## chalcopyrite BeSiAs2 (#122)
AMSET without the carriers' screening of phonons (r²SCAN's bands fitted to HSE06's, with spin-orbit coupling) results
POP share of the total electron scattering rate at 900 K (pure crystal): 80 %
ratio of the maximum n-type power factor along the best axis to the worst-axis power factor at the same carrier concentration (AMSET, 900 K): 1.3
peak n-type thermoelectric power factor S²σ at 900 K along the most favorable axis, from AMSET: 91.6 μW/(cm K²)
n-type electrical conductivity from AMSET at a carrier density of 10¹⁹ cm⁻³ and T = 900 K: 138 S/cm
electron drift mobility μ computed using AMSET at a carrier density of 10¹⁹ cm⁻³ and 900 K: 86 cm2/V·s

## chalcopyrite ZnSnP2 (#122), temperature: 600, bands: hse06, carriers: electrons, doping: 19
strained cells' stresses (r²SCAN) results
AMSET input longitudinal modulus: 132 GPa

## Ba-Ca-Bi compound BaCaBi (#139)
Meep, on r²SCAN+rVV10 results
wire-grid PER at 365 nm: 27.8 dB
wire-grid polarizer transmittance at 365 nm: 65 %

## spinel MgRh2O4, (111) surface
r²SCAN results
E_surf: 2.0 J/m²

## Li-Ca-Ga compound Li3CaGa2 (#12)
GGA-PBEsol results
magnetization M: 0.0 μ_B/atom

## strontium calcium oxide Sr5CaO6 (#12)
r²SCAN results
max. principal κL (300 K, BTE, r2SCAN): 7.05 W/(m K)

## Ta-Mo compound Ta4Mo (#139)
r²SCAN results
crystal density: 15.58 g/cc
formation energy with respect to competing phases: 20 meV per atom
atomization energy per atom: 7.57 eV per atom
electronic DOS g(EF): 1.08 per eV per atom

## barium bismuth oxide Ba5Bi2O2 (#123)
r²SCAN results
magnetization M: 0.0 μ_B/atom

## ZnSiBi2 (#122), (110) surface
r²SCAN+rVV10 results
workfunction: 4.3 eV

## lithium titanium oxide Li4TiO4 (#63)
HSE results
static dielectric constant κ: 8

## NdGeSi (#74), (001) surface
r²SCAN results
E_surf: 0.7 J/m²

## Fe-Co compound FeCo2 (#123)
r²SCAN results
a* − b*: 3.4

## copper indium aluminum selenide Cu3In2AlSe6 (#5)
r²SCAN results
r2SCAN-BTE κl ∥ a at room temperature: 4.32 W/(m K)
lattice thermal cond. κ_latt ∥ b (T = 300 K, r2SCAN, Boltzmann eq.): 4.62 W/(m K)
r2SCAN BTE lattice thermal conductivity along c at room temperature: 4.57 W/(m K)
phonon mean free path at 50% cumulative lattice thermal conductivity at room temperature (BTE, r2SCAN): 210.7 nm
isotope-pure κph at room temperature, averaged over directions (BTE, r2SCAN): 4.52 W/(m K)
4ph scattering rate Γ_4ph normalised by the total rate for heat-carrying modes at room temperature (BTE with r2SCAN force constants): 15.3 %

## CoPtAsO6 (#149), temperature: 300
r²SCAN+U results
c-axis lattice thermal conductivity at room temperature from the Boltzmann transport equation with r2SCAN+U: 26.07 W/(m K)

## scandium telluride ScTe (#194), wavelength: 555, thickness: 200
GGA-PBEsol results
minimum plasma frequency over polarization directions: 1.77 eV
principal plasma energy ratio ħω_p,mid/ħω_p,max: 1
reflectance R at λ = 555 nm: 25 %
localized surface plasmon resonance quality factor −ε1/ε2 at 555 nm: 0.00
CIELAB L*: 59.3
a* value: 9

## tetragonal TlSe (I4/mcm), (100) surface
r²SCAN+rVV10 results
E_surf: 0.3 J/m²